Calculated properties

Task: estimate the PBEsol at r²SCAN's lattice result for the complex formed by interstitial O and Y replacing La in A-type lanthanum oxide (charge +2, at a 4-fold site of O, C1 symmetry) (remark: the structure may be metastable in r2SCAN).
Answer: bond length O–O, 2nd shortest at the defect 1.464 Å and shortest O–O bond length at the defect 1.462 Å

Task: estimate the r²SCAN+rVV10 result for an O atom (in C3H9O4Si; bonded to O and Si) of the adsorbed product of the step O-SiHMe(OEt)* + O3 → O-SiH(OEt)(OOOMe)* (earlier: SiHMe(OEt)2 binds at O-H and loses OEt as EtOH) on α-cristobalite SiO2(101) with 4.9 single silanols per nm² (coverage 0.61 per nm²) (remark: the product may have lower forms).
Answer: r(O-O) 1.49 Å, length of the O–Si bond 1.66 Å and height above the topmost non-hydrogen atom of the adsorbate-free surface 2.1 Å